Crystal	System	Functional	C-H bond length in the transition state (breaking bond) [Å]	Magnitude of the imaginary vibrational wavenumber at the saddle point, slab kept rigid [1/cm]	q_Bader(ads) at the TS [e]	Zero-point energy correction to the forward activation energy [eV]
reaction Ru(cymene)(tmm)* → Ru(CH2C(CH)CH2)(cymene)* + H* on Ru(0001) precovered with 7.5 O per nm²	1.59 nm² cell, cymene: p-cymene, tmm: trimethylenemethane	rev-vdW-DF2	1.66	760	0.29	-0.14